Relaxed structures from a DFT study of the reaction N-H* + SiCl4 → N-SiCl3* + HCl (first ligand exchange) on AlN(10-10), with one NH2 on each top Al and one H on each top N

They can include metastable forms and reference structures, such as a clean host or a free molecule. Learned potentials proposed many of the starting structures, and made any amorphous part.

A slab (Al48Cl4H36N60Si), relaxed in r2SCAN+rVV10 with the first 72 atoms held:
149
Lattice="10.556 0 0 -4.6852 8.7729 0 0 0 30" pbc="T T F"
H 1.182 0.505 6
H 3.92 1.971 6
H 6.657 3.428 6
H -1.161 4.895 6
H 1.577 6.352 6
H 4.315 7.818 6
H 2.739 0.37 6.476
H 5.476 1.83 6.475
H 8.215 3.294 6.476
H 0.396 4.754 6.476
H 3.135 6.218 6.476
H 5.872 7.679 6.476
N 1.778 0.233 6.77
N 4.515 1.695 6.77
N 7.253 3.156 6.77
N -0.566 4.62 6.77
N 2.173 6.081 6.771
N 4.91 7.544 6.77
H 8.093 1.277 7.665
H 0.274 2.738 7.665
H 3.012 4.201 7.665
H 5.75 5.662 7.665
H -2.068 7.125 7.665
H 0.67 8.586 7.665
Al 1.391 0.721 8.49
Al 4.128 2.183 8.49
Al 6.866 3.645 8.49
Al -0.952 5.107 8.49
Al 1.786 6.569 8.49
Al 4.524 8.031 8.49
N 8.298 0.921 8.608
N 0.48 2.384 8.607
N 3.218 3.846 8.607
N 5.956 5.308 8.607
N -1.863 6.77 8.607
N 0.875 8.232 8.607
N 3.023 0.95 9.423
N 5.761 2.412 9.423
N -2.057 3.875 9.423
N 0.681 5.337 9.423
N 3.418 6.799 9.423
N -4.4 8.261 9.423
Al 6.633 0.752 9.457
Al 9.371 2.214 9.457
Al 1.553 3.676 9.457
Al 4.29 5.138 9.457
Al 7.028 6.6 9.457
Al -0.79 8.062 9.457
Al 0.003 0.001 11.213
N 6.924 0.212 11.232
Al 2.741 1.463 11.213
N -0.894 1.674 11.232
Al 5.479 2.925 11.213
N 1.844 3.136 11.232
Al -2.339 4.387 11.213
N 4.581 4.598 11.232
Al 0.398 5.849 11.213
N -3.237 6.06 11.232
Al 3.136 7.311 11.213
N -0.499 7.522 11.232
Al 5.278 0.001 12.131
N 1.648 0.214 12.116
Al 8.016 1.463 12.131
N 4.386 1.676 12.116
Al 0.198 2.925 12.131
N 7.124 3.138 12.116
Al 2.936 4.387 12.131
N -0.694 4.6 12.116
Al 5.673 5.849 12.131
N 2.043 6.062 12.116
Al -2.145 7.311 12.131
N 4.781 7.524 12.116
Al 1.369 0.732 13.905
N 8.295 0.944 13.919
Al 4.107 2.194 13.905
N 0.477 2.407 13.92
Al 6.845 3.656 13.905
N 3.215 3.869 13.92
Al -0.973 5.119 13.906
N 5.952 5.331 13.92
Al 1.764 6.581 13.906
N -1.866 6.793 13.92
Al 4.501 8.042 13.906
N 0.872 8.255 13.92
Al 6.65 0.732 14.821
N 3.015 0.942 14.802
Al -1.168 2.194 14.822
N 5.753 2.405 14.802
Al 1.569 3.657 14.822
N -2.065 3.868 14.805
Al 4.307 5.119 14.822
N 0.673 5.33 14.807
Al -3.511 6.58 14.823
N 3.409 6.792 14.807
Al -0.773 8.042 14.822
N 6.147 8.253 14.804
Al 10.541 0.021 16.579
N 6.933 0.218 16.61
Al 2.722 1.485 16.576
N -0.887 1.681 16.611
Al 5.461 2.947 16.575
N 1.849 3.145 16.612
Al 8.2 4.408 16.58
N 4.589 4.607 16.611
Al 0.382 5.868 16.584
N -3.228 6.068 16.613
Al 3.119 7.33 16.583
N -0.491 7.528 16.611
N 1.651 0.192 17.423
N 4.388 1.654 17.419
N 7.125 3.115 17.424
N -0.691 4.576 17.434
N 2.047 6.038 17.439
N 4.785 7.501 17.432
Al 8.035 1.455 17.541
Al 0.217 2.912 17.546
Al 2.958 4.373 17.545
Al 5.695 5.837 17.546
Al -2.125 7.304 17.543
Al 0.612 8.766 17.537
H 1.446 0.551 18.365
H 4.179 2.008 18.362
H 6.918 3.475 18.365
H -0.899 4.934 18.375
H 1.844 6.391 18.383
H 4.578 7.855 18.374
N 8.418 0.976 19.263
N 0.608 2.407 19.26
N 3.357 3.859 19.255
N 6.092 5.339 19.26
N -1.743 6.825 19.265
N 0.986 8.296 19.265
H 4.321 3.991 19.542
H 9.382 1.079 19.559
H 1.562 2.563 19.57
H 7.05 5.49 19.561
H -0.785 6.972 19.565
H 1.944 8.461 19.557
H 7.829 1.249 20.039
H -0.006 2.631 20.031
H 2.772 4.136 20.032
H 5.487 5.554 20.04
H -2.344 7.093 20.034
H 0.384 8.611 20.015
Cl 0.682 5.22 21.378
Cl 3.501 6.959 21.498
Si 1.791 6.506 22.478
Cl 0.735 8.198 22.831
Cl 2.248 5.638 24.248
